First-principles data

DFT (r2SCAN) predicts that tetragonal SrRh2InSi [P4/nmm] has a resistivity times mean free path along worst axis of 21.8 ×10⁻¹⁶ Ω m².

DFT (r2SCAN) predicts that Sc3Ni2Al [P4/mmm] has a mean Bader charge (Sc) of 1.44 e, a mean Bader charge (Ni) of -1.57 e and a mean Bader charge (Al) of -1.17 e.

DFT (r2SCAN) gives BaRuIrB2 [I-4m2] a states at Fermi level with spin-orbit coupling of 0.52 per eV per atom.

DFT (r2SCAN) gives BaPdZn6 [P4/mmm] a reflectance (450 nm) of 68 %, a reflectance (550 nm) of 72 %, a reflectance (633 nm) of 76 % and a reflectance (650 nm) of 76 %.

hybrid DFT (HSE06) gives orthorhombic SrFeF5 [Immm] a sizes of the largest moments within atomic spheres (Fe) of 4.09 μB and a sizes of the largest moments within atomic spheres (F) of 0.11 μB.

r2SCAN+rVV10 predicts that triclinic C13H13ClCuN2O3 [P-1] has a nearest neighbours (H–C) of 1.08 Å, a nearest neighbours (C–O) of 1.23 Å, a nearest neighbours (N–C) of 1.32 Å, a nearest neighbours (C–C) of 1.37 Å, a nearest neighbours (Cu–O) of 1.93 Å and a nearest neighbours (Cu–Cl) of 2.28 Å.

DFT (r2SCAN) predicts that Sc3Pt2Si4 [C2/m] has a mean interband ε2 from 800 to 2500 nm of 36.

DFT (r2SCAN) gives monoclinic Ca5Si2N6 [C2/m] a bulk over shear modulus of 2.03, a longitudinal sound speed of 7.50 km/s, a transverse sound speed of 4.09 km/s, a mean sound speed of 4.56 km/s, a Debye temperature of 562 K and a minimum lattice thermal conductivity of 1.5 W/(m K).

r2SCAN+rVV10 gives rhombohedral SrScBi2 [R-3m] a field gradient Vzz (Sr) of -0.45 ×10²¹ V/m², a field gradient's asymmetry (Sr) of 0.00, a quadrupole coupling size (Sr) of 3.35 MHz, a highest NQR line (Sr) of 0.559 MHz, a field gradient Vzz (Sc) of 0.20 ×10²¹ V/m² and a field gradient's asymmetry (Sc) of 0.00.

DFT (r2SCAN) gives Ru2GeAs [Pmc21] a mean Bader charge (Ru) of -0.12 e, a mean Bader charge (Ge) of 0.31 e and a mean Bader charge (As) of -0.07 e.

DFT (r2SCAN) gives PdIn6 [P4/mmm] (remark: elastically unstable) an elastic constant (C11) of 74.8 GPa, an elastic constant (C12) of 42.6 GPa, an elastic constant (C13) of 39.7 GPa, an elastic constant (C33) of 67.4 GPa, an elastic constant (C44) of -9.0 GPa and an elastic constant (C66) of 16.4 GPa.

r2SCAN+rVV10 predicts that monoclinic CsRbVSe3 [C2/m] has a magnetic moment of 0.00 μB/atom.